DFT results

amorphous SiO$_2$ sandwiched between two Pt(111) electrodes, model's 4 Pt atoms bonded to nine Pt and one Si in the electrode in a stack by PBEsol on r²SCAN geometries (remark: atoms' shifts narrowly missed their lab check; one small model of the interface; the stack has a lower, rebuilt form) -> mean Pt 4f XPS binding-energy shift (initial-state approximation, referenced to the mean line position inside the electrode) -0.24 eV, minimum initial-state Pt 4f binding energy minus the mean value inside the electrode -0.27 eV, maximum initial-state contribution to the Pt 4f binding-energy shift, measured from the mean line inside the electrode -0.19 eV
amorphous ZrO$_2$ sandwiched between two Pt(111) electrodes, model's 5 Pt atoms bonded to nine Pt in the electrode in a stack by PBEsol on r²SCAN geometries (remark: atoms' shifts narrowly missed their lab check; one small model of the interface) -> mean Pt 4f XPS binding-energy shift (initial-state approximation, referenced to the mean line position inside the electrode) -0.40 eV, minimum initial-state Pt 4f binding energy minus the mean value inside the electrode -0.45 eV, maximum initial-state contribution to the Pt 4f binding-energy shift, measured from the mean line inside the electrode -0.34 eV